We ran r2SCAN+D3(BJ) on the (11-20) facet of zirconium zinc indium carbide Zr4ZnInC2 (space group No. 187) (slab thickness = 6.6 Å) and found that its γ_surf is 2.10 J/m2.

We ran rev-vdW-DF2 on Hf2SeTe3 (space group No. 164) and found that its enthalpy of formation is -0.96 eV/atom.

We ran rVV10+U on a Cu substitutional on Sn in strontium orthostannate (space group No. 64) (on 1 of 4 sublattice sites) and found that its total spin magnetic moment of the cell is 1 μ_B and its maximum local spin moment is 0.504 μ_B.

When the (11-20) facet of magnesium lanthanum hafnium oxide MgLa2HfO6 (space group No. 148) (slab thickness = 8.6 Å) is calculated with vdW-DF-C09 (remark: doubtful: it includes the strain energy of another functional's geometry), the γ_surf is 1.49 J/m2.

We ran HSE06 on a Pt substitutional on Ag in CdAg2SiSe4 (space group No. 121) (on 1 of 8 sublattice sites) and found that its computed E_gap (HOMO-LUMO) is 0.000 eV.

We ran SevenNet-0 (machine-learned potential) on Al substituting for Sn in NbSnS2Se2 (space group P-3m1) (1 in 4) (remark: doubtful: it includes the strain energy of another functional's geometry) and found that its substitution energy E_sub is -1.58 eV.

We ran r2SCAN+SOC on neutral Si on the Pt site in calcium platinum silicide Ca2PtSi (space group No. 160) (28-site supercell, all Δμ = 0 relative to the elemental phases) (remark: doubtful: it includes the strain energy of another functional's geometry) and found that its E_form is 1.47 eV.

We ran PBEsol on a neutral interstitial N atom in C15 Rh2Lu (space group No. 227) (Lu-rich limit, 24-atom supercell) and found that its E_form is 0.79 eV.

We ran r2SCAN on the (100) facet of yttrium zirconium germanide YZrGe (space group No. 139) (slab thickness = 8.2 Å) and found that its density of states within about 0.2 eV of the Fermi energy is 1.177 states/eV per atom.

When a Ca substitutional on Sr in Sr2MgGa3Al4 intermetallic (space group No. 21) (on 1 of 6 sublattice sites) is calculated with BEEF-vdW, the density of states within about 0.4 eV of the Fermi energy is 0.284 states/eV per atom.

We ran PET-OMat-S+D3(BJ) (machine-learned potential) on AsSeCl (space group No. 12) and found that its compression modulus is 23 GPa.

When an isolated sheet of TiHfSe2Te2 (space group No. 8) (2 layers thick) is calculated with rVV10, the cleavage energy is 0.44 J/m2.

When a Si substitutional on Sb in tin antimonide SnSb3 (space group No. 166) (on 1 of 24 sublattice sites) is calculated with vdW-DF-C09 (remark: doubtful: it includes the strain energy of another functional's geometry), the substitution energy E_sub is 0.65 eV.

We ran vdW-DF-cx on a neutral vacancy on the Pt sublattice in TiPtAu intermetallic (space group No. 107) (27-site supercell) (remark: doubtful: the average over energy may be far from the value at the Fermi level itself, and can even change the other way) and found that its density of states within about 0.4 eV of the Fermi energy is 0.500 states/eV per atom.

We ran r2SCAN on the calcium cadmium vanadium oxide CaCdV2O7 (space group No. 5) (remark: doubtful: two programs disagree under PBEsol) and found that its harmonic average of the effective mass of holes over crystal directions is 3.287 m0.

We ran PET-OMat-S+D3(BJ) (machine-learned potential) on a neutral vacancy on the Se sublattice (site 8 of 8) in zirconium titanium tin selenide ZrTiSn2Se8 (space group No. 156) (48-site supercell, all Δμ = 0 relative to the elemental phases) and found that its E_form is 3.43 eV.

We ran r2SCAN on the (110) facet of AgCu4 intermetallic (space group No. 129) (slab thickness = 7.6 Å) (remark: doubtful: this method may have relaxed the cell to another structure than the given one) and found that its density of states within about 0.2 eV of the Fermi energy is 0.245 states/eV per atom.

We ran HSE06+BSE on barium antimonate (space group No. 162) and found that its Eb (lowest direct exciton) is 0.693 eV and its BSE refractive index at 589 nm is 1.941.

When a Sc substitutional on Ca in calcium copper fluoride CaCuF5 (space group No. 15) (on 1 of 4 sublattice sites) is calculated with WC (remark: not the ground state; doubtful: the moment doesn't fit the electron count, so bands are partly filled on this k-mesh), the computed largest spacing between adjacent energy levels near the Fermi level is 3.936 eV and the computed E_gap (HOMO-LUMO) is 0.000 eV.

We ran HSE06 on an Al substitutional on Sc (4-fold site) in scandium silver selenide Sc5AgSe8 (space group No. 119) (on 1 of 10 sublattice sites) (remark: doubtful: it includes the strain energy of another functional's geometry) and found that its substitution energy E_sub is 1.96 eV.

When a vanadium substitutional on Ga in GaTi2N MAX phase (on 1 of 8 sublattice sites) is calculated with r2SCAN+rVV10, the density of states within about 0.4 eV of the Fermi energy is 0.438 states/eV per atom, the spin polarisation in the vicinity of the Fermi level is -2.19 %, the total spin magnetic moment of the cell is 2.422 μ_B and the maximum local spin moment is 2.157 μ_B.

When the (11-20) facet of uranium copper arsenide UCu2As2 (space group No. 164) (slab thickness = 4.0 Å) is calculated with rVV10, the computed energy band gap is 0.00 eV.

We ran PBEsol on an In3SbS6(010) slab (space group No. 11) (slab thickness = 3.8 Å) and found that its electron affinity χ is 4.37 eV.

When radium telluride (space group No. 225) is calculated with HSE06, the computed direct gap Eg,dir is 2.834 eV.